Computed values

Nb2CoNiSi2 in No. 166 was studied in r2SCAN, where its calculated band gap equals 0.00 eV.